Relaxed structures from a DFT study of these cases:
- (ethylcyclopentadienyl)(pyrrolyl)ruthenium adsorbed on a full inhibitor layer of aniline (bound by aniline → C6H6N* + ½ H2; 4.5 per nm²) on bare TiN(100)
- the reaction Ru(EtCp)(NC4H4) → C11H12NRu* + H* (by C-H scission, on the surface's metal atoms; Ru(EtCp)(NC4H4) = (ethylcyclopentadienyl)(pyrrolyl)ruthenium) at a full inhibitor layer of aniline (bound by aniline → C6H6N* + ½ H2; 4.5 per nm²) on bare TiN(100)
- the reaction [C6H6N]* + Ru(EtCp)(NC4H4) → EtCp* + [C6H6N]Ru(NC4H4) (Ru(EtCp)(NC4H4) = (ethylcyclopentadienyl)(pyrrolyl)ruthenium) at a full inhibitor layer of aniline (bound by aniline → C6H6N* + ½ H2; 4.5 per nm²) on bare TiN(100)
- (ethylcyclopentadienyl)(pyrrolyl)ruthenium adsorbed on a full inhibitor layer of aniline (bound by aniline → C6H6N* + ½ H2; 4.5 per nm²), less one molecule per cell, on bare TiN(100)
- the reaction Ru(EtCp)(NC4H4) → C11H12NRu* + H* (by C-H scission, on the surface's metal atoms; Ru(EtCp)(NC4H4) = (ethylcyclopentadienyl)(pyrrolyl)ruthenium) at a full inhibitor layer of aniline (bound by aniline → C6H6N* + ½ H2; 4.5 per nm²), less one molecule per cell, on bare TiN(100)
- the reaction [C6H5N]H* + Ru(EtCp)(NC4H4) → [C6H5N]Ru(NC4H4)* + EtCpH (Ru(EtCp)(NC4H4) = (ethylcyclopentadienyl)(pyrrolyl)ruthenium) at a full inhibitor layer of aniline (bound by aniline → C6H6N* + ½ H2; 4.5 per nm²), less one molecule per cell, on bare TiN(100)

They can include metastable forms and reference structures, such as a clean host or a free molecule. Learned potentials proposed many of the starting structures, and made any amorphous part.

A slab (C53H55N88RuTi80), relaxed in r2SCAN+rVV10 with the first 80 atoms held:
277
Lattice="13.3585 0 0 0 13.3585 0 0 0 32.5" pbc="T T F"
N 0 0 6
N 6.679 0 6
Ti 4.676 0.668 6
Ti 11.355 0.668 6
N 2.672 1.336 6
N 9.351 1.336 6
Ti 0.668 2.004 6
Ti 7.347 2.004 6
N 5.343 2.672 6
N 12.023 2.672 6
Ti 3.34 3.34 6
Ti 10.019 3.34 6
N 1.336 4.008 6
N 8.015 4.008 6
Ti 6.011 4.676 6
Ti 12.691 4.676 6
N 4.008 5.343 6
N 10.687 5.343 6
Ti 2.004 6.011 6
Ti 8.683 6.011 6
N 0 6.679 6
N 6.679 6.679 6
Ti 4.676 7.347 6
Ti 11.355 7.347 6
N 2.672 8.015 6
N 9.351 8.015 6
Ti 0.668 8.683 6
Ti 7.347 8.683 6
N 5.343 9.351 6
N 12.023 9.351 6
Ti 3.34 10.019 6
Ti 10.019 10.019 6
N 1.336 10.687 6
N 8.015 10.687 6
Ti 6.011 11.355 6
Ti 12.691 11.355 6
N 4.008 12.023 6
N 10.687 12.023 6
Ti 2.004 12.691 6
Ti 8.683 12.691 6
Ti 0 0 8.112
Ti 6.679 0 8.112
N 4.676 0.668 8.112
N 11.355 0.668 8.112
Ti 2.672 1.336 8.112
Ti 9.351 1.336 8.112
N 0.668 2.004 8.112
N 7.347 2.004 8.112
Ti 5.343 2.672 8.112
Ti 12.023 2.672 8.112
N 3.34 3.34 8.112
N 10.019 3.34 8.112
Ti 1.336 4.008 8.112
Ti 8.015 4.008 8.112
N 6.011 4.676 8.112
N 12.691 4.676 8.112
Ti 4.008 5.343 8.112
Ti 10.687 5.343 8.112
N 2.004 6.011 8.112
N 8.683 6.011 8.112
Ti 0 6.679 8.112
Ti 6.679 6.679 8.112
N 4.676 7.347 8.112
N 11.355 7.347 8.112
Ti 2.672 8.015 8.112
Ti 9.351 8.015 8.112
N 0.668 8.683 8.112
N 7.347 8.683 8.112
Ti 5.343 9.351 8.112
Ti 12.023 9.351 8.112
N 3.34 10.019 8.112
N 10.019 10.019 8.112
Ti 1.336 10.687 8.112
Ti 8.015 10.687 8.112
N 6.011 11.355 8.112
N 12.691 11.355 8.112
Ti 4.008 12.023 8.112
Ti 10.687 12.023 8.112
N 2.004 12.691 8.112
N 8.683 12.691 8.112
Ti 4.7 0.658 10.211
Ti 11.363 0.657 10.248
N 2.674 1.328 10.24
Ti 0.659 1.998 10.233
N 5.334 2.682 10.239
Ti 9.994 3.343 10.239
Ti 3.295 3.356 10.226
Ti 6.048 4.693 10.217
Ti 12.74 4.671 10.223
N 4.005 5.345 10.247
N 10.692 5.34 10.243
Ti 1.97 6.032 10.229
Ti 8.645 6.001 10.21
Ti 4.678 7.341 10.213
Ti 11.392 7.33 10.216
N 2.682 8.01 10.227
N 9.364 8.01 10.227
Ti 0.698 8.675 10.217
Ti 7.349 8.674 10.206
N 5.341 9.36 10.242
N 12.02 9.353 10.231
Ti 3.313 10.011 10.209
Ti 9.979 10.052 10.206
Ti 6.061 11.367 10.237
Ti 12.725 11.357 10.219
N 4.013 12.015 10.241
Ti 1.98 12.672 10.224
Ti 8.645 12.702 10.24
N 6.675 0.009 10.267
N 13.356 0.002 10.251
N 9.354 1.333 10.262
Ti 7.35 2.007 10.25
N 12.015 2.669 10.282
N 1.335 4.006 10.255
N 8.013 4.006 10.265
N 0.001 6.679 10.259
N 6.674 6.686 10.254
N 1.34 10.678 10.25
N 8.015 10.689 10.253
N 10.683 12.033 10.278
Ti 2.67 1.34 12.228
Ti 5.337 2.673 12.215
Ti 10.696 5.339 12.216
Ti 4.007 5.354 12.239
Ti 9.364 8.017 12.198
Ti 5.356 9.353 12.229
Ti 12.019 9.35 12.201
Ti 3.984 12.02 12.224
N 4.639 0.675 12.307
Ti 9.321 1.378 12.305
N 0.674 1.98 12.328
Ti 12.038 2.67 12.311
N 3.346 3.341 12.342
N 10.024 3.353 12.329
N 5.982 4.695 12.339
N 2.027 6.014 12.291
N 8.705 6.043 12.294
N 4.666 7.346 12.294
N 0.664 8.677 12.267
N 7.367 8.682 12.254
N 3.374 10.019 12.328
N 10.037 10.026 12.33
N 12.676 11.34 12.28
Ti 10.665 12.022 12.306
N 8.672 12.689 12.313
N 11.35 0.663 12.362
N 7.321 2.033 12.363
N 12.681 4.669 12.375
N 11.349 7.348 12.354
Ti 2.712 8.021 12.4
N 6.012 11.344 12.386
N 2.016 12.668 12.38
Ti 0.064 13.309 12.376
Ti 1.369 3.992 12.529
Ti 7.987 4.065 12.534
Ti 6.653 6.729 12.523
Ti 13.34 6.687 12.518
Ti 8.057 10.647 12.548
Ti 1.351 10.651 12.533
Ti 6.618 13.307 12.527
H 8.475 1.981 14.196
H 2.754 7.917 14.155
H 8.618 5.36 14.387
N 6.623 7.221 14.441
H 10.233 8.685 14.416
N 1.176 10.269 14.441
N 6.454 0.104 14.514
Ru 11.15 0.668 14.496
H 3.612 2.5 14.495
N 1.344 3.942 14.488
N 8.109 4.483 14.478
N 0.244 6.849 14.466
H 1.189 7.258 14.542
H 0.665 9.393 14.529
N 8.168 10.479 14.496
N 13.111 13.191 14.455
H 7.238 8.01 14.63
H 12.039 11.323 14.563
H 4.777 5.282 14.729
H 6.85 1.005 14.761
C 9.239 1.574 14.849
H 0.546 4.487 14.803
H 5.162 11.11 14.774
H 7.372 10.98 14.893
H 11.401 5.439 15.005
H 2.855 12.266 15.023
C 12.274 12.232 15.102
H 8.679 12.775 15.106
H 0.905 1.412 15.262
C 9.264 0.26 15.425
H 10.35 3.433 15.382
C 10.011 9.119 15.388
C 0.311 0.544 15.498
C 3.132 2.604 15.462
C 5.829 6.987 15.54
C 8.969 10.048 15.54
C 10.178 2.385 15.561
H 6.429 2.713 15.611
C 1.953 3.364 15.571
C 4.852 5.979 15.565
C 13.177 6.446 15.699
C 1.54 10.699 15.69
C 5.516 11.547 15.703
C 6.164 12.794 15.682
C 7.756 4.391 15.802
C 11.989 5.713 15.88
C 2.438 11.752 15.885
C 6.898 3.405 16.304
H 8.885 6.148 16.338
H 11.604 8.049 16.313
H 4.607 1.434 16.459
C 10.799 8.749 16.469
C 12.462 12.261 16.542
C 10.13 0.322 16.551
C 3.707 2.024 16.579
C 10.675 1.62 16.654
H 3.312 5.012 16.683
C 8.258 5.342 16.714
C 4.052 5.798 16.68
H 1.512 7.292 16.726
C 5.995 7.765 16.7
H 6.778 8.518 16.713
H 0.218 9.329 16.688
C 0.018 13.313 16.722
C 0.963 10.102 16.828
C 8.745 10.544 16.839
C 1.384 3.49 16.854
C 0.568 6.773 16.852
H 4.736 9.948 16.868
C 5.282 10.881 16.895
C 6.55 13.333 16.931
H 7.07 0.924 16.95
H 0.473 4.064 16.959
H 7.953 11.262 16.99
C 11.544 5.392 17.153
C 2.764 12.161 17.163
H 10.388 12.848 17.192
H 10.613 4.855 17.27
H 3.463 12.972 17.292
H 12.113 2.922 17.531
H 0.435 0.299 17.655
C 6.582 3.362 17.654
C 10.568 9.256 17.738
C 11.458 2.101 17.819
C 3.143 2.174 17.841
C 4.204 6.6 17.805
C 5.194 7.576 17.811
C 9.522 10.153 17.914
H 5.9 2.604 18.017
C 1.969 2.91 17.964
C 7.932 5.299 18.056
C 0.108 6.455 18.115
C 1.316 10.502 18.106
C 5.682 11.418 18.112
C 6.306 12.662 18.118
H 12.084 1.291 18.191
C 12.264 5.769 18.281
C 2.224 11.536 18.283
C 7.097 4.298 18.542
H 9.813 3.318 18.598
H 11.202 8.962 18.565
H 3.602 1.71 18.706
H 8.322 6.063 18.72
H 3.576 6.44 18.674
H 5.351 8.193 18.689
C 10.501 2.541 18.934
H 1.5 3.035 18.934
H 9.319 10.573 18.893
H 0.699 6.738 18.98
H 0.85 10.023 18.96
H 5.479 10.893 19.036
H 6.626 13.112 19.052
H 9.897 1.698 19.276
H 11.895 5.524 19.27
H 2.501 11.868 19.276
H 6.831 4.261 19.591
H 11.067 2.922 19.786

A slab (C53H55N88RuTi80), relaxed in r2SCAN+rVV10 with the first 80 atoms held:
277
Lattice="13.3585 0 0 0 13.3585 0 0 0 32.5" pbc="T T F"
N 0 0 6
N 6.679 0 6
Ti 4.676 0.668 6
Ti 11.355 0.668 6
N 2.672 1.336 6
N 9.351 1.336 6
Ti 0.668 2.004 6
Ti 7.347 2.004 6
N 5.343 2.672 6
N 12.023 2.672 6
Ti 3.34 3.34 6
Ti 10.019 3.34 6
N 1.336 4.008 6
N 8.015 4.008 6
Ti 6.011 4.676 6
Ti 12.691 4.676 6
N 4.008 5.343 6
N 10.687 5.343 6
Ti 2.004 6.011 6
Ti 8.683 6.011 6
N 0 6.679 6
N 6.679 6.679 6
Ti 4.676 7.347 6
Ti 11.355 7.347 6
N 2.672 8.015 6
N 9.351 8.015 6
Ti 0.668 8.683 6
Ti 7.347 8.683 6
N 5.343 9.351 6
N 12.023 9.351 6
Ti 3.34 10.019 6
Ti 10.019 10.019 6
N 1.336 10.687 6
N 8.015 10.687 6
Ti 6.011 11.355 6
Ti 12.691 11.355 6
N 4.008 12.023 6
N 10.687 12.023 6
Ti 2.004 12.691 6
Ti 8.683 12.691 6
Ti 0 0 8.112
Ti 6.679 0 8.112
N 4.676 0.668 8.112
N 11.355 0.668 8.112
Ti 2.672 1.336 8.112
Ti 9.351 1.336 8.112
N 0.668 2.004 8.112
N 7.347 2.004 8.112
Ti 5.343 2.672 8.112
Ti 12.023 2.672 8.112
N 3.34 3.34 8.112
N 10.019 3.34 8.112
Ti 1.336 4.008 8.112
Ti 8.015 4.008 8.112
N 6.011 4.676 8.112
N 12.691 4.676 8.112
Ti 4.008 5.343 8.112
Ti 10.687 5.343 8.112
N 2.004 6.011 8.112
N 8.683 6.011 8.112
Ti 0 6.679 8.112
Ti 6.679 6.679 8.112
N 4.676 7.347 8.112
N 11.355 7.347 8.112
Ti 2.672 8.015 8.112
Ti 9.351 8.015 8.112
N 0.668 8.683 8.112
N 7.347 8.683 8.112
Ti 5.343 9.351 8.112
Ti 12.023 9.351 8.112
N 3.34 10.019 8.112
N 10.019 10.019 8.112
Ti 1.336 10.687 8.112
Ti 8.015 10.687 8.112
N 6.011 11.355 8.112
N 12.691 11.355 8.112
Ti 4.008 12.023 8.112
Ti 10.687 12.023 8.112
N 2.004 12.691 8.112
N 8.683 12.691 8.112
N 13.354 0.007 10.241
Ti 4.685 0.656 10.228
Ti 11.339 0.667 10.234
N 2.677 1.331 10.244
N 9.351 1.332 10.242
Ti 0.689 2.027 10.211
Ti 7.362 1.988 10.237
N 5.343 2.677 10.241
N 12.019 2.679 10.235
Ti 3.315 3.346 10.228
Ti 9.986 3.355 10.221
Ti 6.056 4.692 10.23
Ti 12.727 4.691 10.218
N 4.01 5.344 10.247
N 10.688 5.345 10.243
Ti 1.968 6.011 10.229
Ti 8.648 6.008 10.224
Ti 4.703 7.336 10.229
Ti 11.385 7.335 10.223
N 2.682 8.008 10.248
N 9.359 8.011 10.241
Ti 0.676 8.675 10.224
Ti 7.348 8.678 10.236
N 5.338 9.359 10.243
N 12.015 9.353 10.238
Ti 3.307 10.031 10.236
Ti 9.981 10.038 10.222
Ti 12.729 11.338 10.217
Ti 6.054 11.365 10.235
N 4.014 12.019 10.25
N 10.687 12.023 10.244
Ti 1.994 12.683 10.224
Ti 8.645 12.688 10.223
N 6.672 0.004 10.261
N 1.34 4.013 10.255
N 8.016 4.001 10.259
N 0.002 6.684 10.257
N 6.681 6.685 10.263
N 1.337 10.682 10.253
N 8.015 10.682 10.256
Ti 5.352 2.658 12.219
Ti 12.044 2.665 12.212
Ti 10.697 5.34 12.243
Ti 4.011 5.351 12.238
Ti 9.351 8.023 12.223
Ti 5.359 9.344 12.228
Ti 12.036 9.357 12.225
Ti 3.987 12.029 12.249
Ti 10.689 12.03 12.229
Ti 13.352 13.351 12.231
N 4.643 0.671 12.326
Ti 9.35 1.329 12.28
Ti 2.644 1.352 12.28
N 0.655 1.997 12.288
N 7.34 1.986 12.31
N 3.363 3.344 12.341
N 10.041 3.352 12.299
N 6.018 4.674 12.343
N 12.675 4.678 12.321
N 8.706 6.015 12.336
N 4.663 7.351 12.348
N 11.342 7.364 12.331
Ti 2.663 8.021 12.251
N 0.669 8.672 12.302
N 7.358 8.682 12.341
N 10.036 10.019 12.341
N 6.007 11.354 12.343
N 1.999 12.693 12.335
N 8.69 12.698 12.326
N 11.364 0.671 12.379
N 2.018 6.018 12.354
N 3.35 10.025 12.354
N 12.675 11.367 12.35
Ti 1.368 4.024 12.487
Ti 8.039 4.002 12.494
Ti 6.669 6.666 12.526
Ti 13.327 6.687 12.514
Ti 1.338 10.684 12.498
Ti 6.65 13.342 12.521
Ti 8.055 10.683 12.558
H 10.135 2.145 14.117
H 4.888 4.779 14.428
H 10.626 6.176 14.352
H 3.196 8.871 14.392
N 6.463 0.119 14.499
H 3.078 1.89 14.517
N 1.249 3.821 14.467
N 8.033 3.76 14.482
N 13.276 6.678 14.501
N 6.69 6.772 14.523
N 1.118 10.55 14.472
N 8.086 10.775 14.512
H 9.984 8.867 14.659
H 6.932 0.971 14.801
H 0.599 4.502 14.849
H 5.374 11.047 14.796
H 0.401 11.18 14.821
H 7.575 11.625 14.764
C 2.105 1.609 14.932
C 9.447 1.824 14.893
H 0.803 6.981 14.906
H 7.347 7.474 14.859
H 7.385 4.375 14.967
C 1.127 2.616 15.102
C 11.124 5.797 15.244
H 10.577 0.061 15.331
C 8.441 2.74 15.291
C 2.56 8.765 15.269
H 2.695 12.946 15.334
C 5.08 5.175 15.421
C 1.484 9.663 15.442
C 1.931 0.341 15.476
C 12.478 6.123 15.467
C 5.055 11.773 15.538
C 5.559 13.088 15.469
C 6.045 6.194 15.585
C 9.536 9.145 15.612
C 8.549 10.151 15.646
C 9.787 0.722 15.674
C 13.353 2.302 15.884
H 12.595 3.064 16.041
H 9.294 5.063 16.044
H 3.812 7.266 16.137
C 0.799 0.044 16.224
C 10.341 5.238 16.246
H 3.657 3.861 16.325
C 2.963 7.916 16.294
C 13.204 1.041 16.437
H 5.468 1.662 16.411
C 5.15 0.629 16.477
C 4.409 4.622 16.504
C 7.884 2.537 16.574
C 4.289 11.361 16.625
H 10.812 7.842 16.731
C 0.805 9.615 16.681
H 3.965 10.33 16.683
H 0.698 12.43 16.689
C 12.998 5.836 16.75
C 10.024 8.582 16.785
H 13.297 10.254 16.826
C 9.164 0.499 16.891
H 7.141 3.247 16.932
H 0.678 6.073 16.948
C 6.324 6.599 16.912
C 8.056 10.531 16.914
H 12.329 0.829 17.042
H 7.293 11.3 16.965
H 7.067 7.376 17.075
C 8.237 1.442 17.342
C 4.369 0.213 17.54
C 10.875 4.952 17.496
C 2.314 7.928 17.522
H 9.418 13.006 17.507
C 3.952 12.246 17.64
C 12.211 5.268 17.736
C 1.224 8.78 17.698
C 4.688 5.049 17.797
C 5.654 6.04 17.985
C 9.524 8.969 18.022
C 8.53 9.945 18.074
H 4.07 0.938 18.291
H 7.794 1.306 18.321
H 10.263 4.507 18.271
H 2.648 7.275 18.319
H 10.703 2.063 18.51
H 3.353 11.914 18.478
H 4.161 4.624 18.643
H 0.684 8.783 18.639
H 12.65 5.067 18.707
H 7.927 4.473 18.835
H 9.91 8.522 18.93
H 5.887 6.384 18.987
H 8.128 10.264 19.029
H 6.18 2.526 19.159
C 10.699 1.931 19.581
C 8.016 4.375 19.906
N 9.859 1.005 20.173
C 6.167 2.559 20.253
H 12.266 3.33 20.365
H 9.598 5.872 20.423
H 5.437 0.527 20.454
H 7.201 0.681 20.538
H 5.2 3.003 20.524
C 11.51 2.585 20.552
C 7.252 3.479 20.721
C 8.897 5.118 20.748
C 6.255 1.147 20.823
Ru 9.382 3.011 20.914
C 10.122 1.075 21.528
C 11.136 2.034 21.81
H 6.203 1.158 21.913
C 7.672 3.677 22.076
C 8.686 4.684 22.093
H 9.608 0.426 22.22
H 11.545 2.279 22.777
H 7.287 3.156 22.939
H 9.196 5.058 22.968

A slab (C53H55N88RuTi80), relaxed in r2SCAN+rVV10 with the first 80 atoms held:
277
Lattice="13.3585 0 0 0 13.3585 0 0 0 32.5" pbc="T T F"
N 0 0 6
N 6.679 0 6
Ti 4.676 0.668 6
Ti 11.355 0.668 6
N 2.672 1.336 6
N 9.351 1.336 6
Ti 0.668 2.004 6
Ti 7.347 2.004 6
N 5.343 2.672 6
N 12.023 2.672 6
Ti 3.34 3.34 6
Ti 10.019 3.34 6
N 1.336 4.008 6
N 8.015 4.008 6
Ti 6.011 4.676 6
Ti 12.691 4.676 6
N 4.008 5.343 6
N 10.687 5.343 6
Ti 2.004 6.011 6
Ti 8.683 6.011 6
N 0 6.679 6
N 6.679 6.679 6
Ti 4.676 7.347 6
Ti 11.355 7.347 6
N 2.672 8.015 6
N 9.351 8.015 6
Ti 0.668 8.683 6
Ti 7.347 8.683 6
N 5.343 9.351 6
N 12.023 9.351 6
Ti 3.34 10.019 6
Ti 10.019 10.019 6
N 1.336 10.687 6
N 8.015 10.687 6
Ti 6.011 11.355 6
Ti 12.691 11.355 6
N 4.008 12.023 6
N 10.687 12.023 6
Ti 2.004 12.691 6
Ti 8.683 12.691 6
Ti 0 0 8.112
Ti 6.679 0 8.112
N 4.676 0.668 8.112
N 11.355 0.668 8.112
Ti 2.672 1.336 8.112
Ti 9.351 1.336 8.112
N 0.668 2.004 8.112
N 7.347 2.004 8.112
Ti 5.343 2.672 8.112
Ti 12.023 2.672 8.112
N 3.34 3.34 8.112
N 10.019 3.34 8.112
Ti 1.336 4.008 8.112
Ti 8.015 4.008 8.112
N 6.011 4.676 8.112
N 12.691 4.676 8.112
Ti 4.008 5.343 8.112
Ti 10.687 5.343 8.112
N 2.004 6.011 8.112
N 8.683 6.011 8.112
Ti 0 6.679 8.112
Ti 6.679 6.679 8.112
N 4.676 7.347 8.112
N 11.355 7.347 8.112
Ti 2.672 8.015 8.112
Ti 9.351 8.015 8.112
N 0.668 8.683 8.112
N 7.347 8.683 8.112
Ti 5.343 9.351 8.112
Ti 12.023 9.351 8.112
N 3.34 10.019 8.112
N 10.019 10.019 8.112
Ti 1.336 10.687 8.112
Ti 8.015 10.687 8.112
N 6.011 11.355 8.112
N 12.691 11.355 8.112
Ti 4.008 12.023 8.112
Ti 10.687 12.023 8.112
N 2.004 12.691 8.112
N 8.683 12.691 8.112
N 13.354 0.006 10.241
Ti 4.684 0.656 10.228
Ti 11.34 0.667 10.235
N 2.677 1.332 10.245
N 9.351 1.331 10.241
Ti 0.688 2.027 10.211
Ti 7.363 1.988 10.236
N 5.344 2.677 10.241
N 12.02 2.679 10.237
Ti 3.316 3.346 10.227
Ti 9.988 3.354 10.222
Ti 6.055 4.692 10.229
Ti 12.726 4.691 10.219
N 4.011 5.345 10.245
N 10.688 5.344 10.242
Ti 1.969 6.01 10.227
Ti 8.648 6.008 10.225
Ti 4.704 7.336 10.228
Ti 11.383 7.334 10.222
N 2.682 8.009 10.247
N 9.359 8.011 10.242
Ti 0.675 8.676 10.223
Ti 7.348 8.678 10.237
N 5.338 9.359 10.243
N 12.015 9.353 10.238
Ti 3.308 10.031 10.236
Ti 9.982 10.037 10.222
Ti 12.728 11.339 10.217
Ti 6.053 11.365 10.234
N 4.014 12.019 10.25
N 10.687 12.023 10.245
Ti 1.994 12.683 10.224
Ti 8.644 12.687 10.223
N 6.672 0.004 10.261
N 1.34 4.013 10.254
N 8.017 4.001 10.259
N 0.001 6.684 10.255
N 6.681 6.685 10.263
N 1.337 10.682 10.253
N 8.015 10.682 10.256
Ti 5.352 2.659 12.219
Ti 12.044 2.663 12.216
Ti 10.698 5.339 12.243
Ti 4.012 5.352 12.238
Ti 2.664 8.02 12.249
Ti 9.35 8.023 12.225
Ti 5.359 9.343 12.229
Ti 12.035 9.356 12.225
Ti 10.689 12.03 12.23
Ti 13.353 13.35 12.233
N 4.642 0.671 12.325
Ti 9.349 1.33 12.278
Ti 2.645 1.353 12.279
N 0.655 1.999 12.288
N 7.34 1.988 12.311
N 3.364 3.344 12.339
N 10.042 3.35 12.304
N 6.019 4.674 12.338
N 12.676 4.68 12.323
N 8.705 6.015 12.338
N 4.663 7.352 12.348
N 11.341 7.363 12.33
N 0.67 8.671 12.3
N 7.357 8.682 12.343
N 10.036 10.019 12.342
N 6.006 11.354 12.342
N 12.674 11.366 12.349
Ti 3.985 12.029 12.25
N 1.999 12.693 12.335
N 8.689 12.698 12.327
N 11.364 0.67 12.382
N 2.019 6.019 12.35
N 3.349 10.025 12.356
Ti 1.371 4.028 12.484
Ti 8.04 4.002 12.495
Ti 6.668 6.665 12.527
Ti 13.326 6.689 12.511
Ti 1.337 10.681 12.498
Ti 6.649 13.342 12.52
Ti 8.054 10.684 12.557
H 10.109 2.105 14.139
H 4.847 4.788 14.388
H 10.642 6.124 14.371
H 3.192 8.874 14.4
N 6.452 0.122 14.495
H 3.055 1.875 14.533
N 1.265 3.84 14.464
N 8.038 3.774 14.482
N 13.282 6.706 14.495
N 6.681 6.751 14.524
N 1.107 10.546 14.472
N 8.074 10.775 14.512
H 9.958 8.856 14.661
H 6.926 0.972 14.796
H 0.631 4.534 14.848
H 5.35 11.058 14.817
H 0.38 11.167 14.812
H 7.564 11.627 14.765
C 2.07 1.61 14.93
C 9.406 1.809 14.915
H 0.799 7.045 14.893
H 7.351 7.433 14.876
H 7.407 4.412 14.961
C 1.109 2.634 15.09
C 8.418 2.749 15.3
C 11.163 5.764 15.259
C 2.567 8.783 15.287
H 2.61 12.931 15.322
H 10.482 0.015 15.368
C 5.027 5.178 15.385
C 1.859 0.34 15.456
C 12.507 6.134 15.47
C 1.486 9.675 15.452
C 5.024 11.798 15.543
C 5.533 13.11 15.458
C 6.013 6.173 15.572
C 9.487 9.114 15.609
C 8.508 10.127 15.642
C 9.711 0.703 15.704
C 13.314 2.337 15.847
H 12.569 3.113 15.996
H 9.37 4.957 16.073
C 0.705 0.06 16.178
H 3.842 7.315 16.174
H 3.559 3.889 16.251
C 10.411 5.173 16.265
C 2.987 7.959 16.325
C 5.115 0.669 16.446
C 13.128 1.075 16.385
H 5.436 1.7 16.366
C 4.328 4.629 16.451
C 7.848 2.569 16.58
C 4.25 11.405 16.632
H 0.574 12.445 16.633
H 10.725 7.775 16.728
C 0.816 9.642 16.697
H 3.925 10.376 16.705
C 13.045 5.874 16.751
C 9.943 8.52 16.78
H 13.302 10.274 16.837
C 9.074 0.504 16.918
H 7.12 3.299 16.927
H 0.717 6.151 16.94
C 6.288 6.551 16.908
C 7.992 10.486 16.907
H 12.238 0.876 16.971
H 7.237 11.262 16.958
H 7.048 7.306 17.091
C 8.171 1.473 17.36
C 4.328 0.272 17.512
C 10.966 4.907 17.511
H 9.302 13.006 17.539
C 2.351 7.99 17.559
C 3.91 12.307 17.631
C 12.29 5.277 17.742
C 1.252 8.832 17.728
C 4.6 5.034 17.753
C 5.591 5.993 17.966
C 9.419 8.885 18.014
C 8.435 9.871 18.065
H 4.027 1.009 18.249
H 7.719 1.357 18.338
H 10.379 4.435 18.289
H 2.699 7.357 18.366
H 10.63 1.992 18.538
H 3.307 11.988 18.472
H 4.049 4.612 18.585
H 12.743 5.094 18.711
H 0.719 8.848 18.672
H 8.066 4.605 18.776
H 9.779 8.415 18.921
H 5.825 6.314 18.976
H 8.015 10.174 19.017
H 6.207 2.778 19.18
C 10.633 1.909 19.614
C 8.15 4.546 19.851
N 9.736 1.073 20.257
C 6.188 2.868 20.269
H 12.302 3.233 20.314
H 9.841 5.942 20.306
C 11.502 2.548 20.545
H 5.253 3.392 20.507
H 5.312 0.907 20.568
H 7.083 0.937 20.656
C 7.331 3.733 20.702
C 9.085 5.259 20.662
C 6.173 1.484 20.911
Ru 9.419 3.136 20.908
C 10.02 1.189 21.606
C 11.106 2.084 21.833
H 6.116 1.553 21.999
C 7.769 3.955 22.049
C 8.85 4.891 22.025
H 9.463 0.618 22.334
H 11.537 2.351 22.785
H 7.362 3.486 22.932
H 9.397 5.253 22.882
